Simulation summary

We ran r2SCAN+rVV10 on an N atom (in C6H20HfN3O3Sn; bonded to 2 C and Hf; one of 2 alike) of the adsorbed product of the step Sn-O-H* + Hf(NMe2)4 → Sn-O-Hf(NMe2)3* + HNMe2 (earlier: SnCl4 binds at O-H and loses Cl as HCl, then H2O replaces the grafted group's Cl with OH, releasing HCl (three times)) on α-cristobalite SiO2(101) with 4.9 single silanols per nm² (coverage 0.61 per nm²) (remark: the product may have lower forms) and found that its shortest bond length N-C is 1.44 Å, its longest bond length N-C is 1.46 Å, its bond length N-Hf is 2.04 Å and its height above the adsorbate-free surface's top heavy atom is 3.5 Å.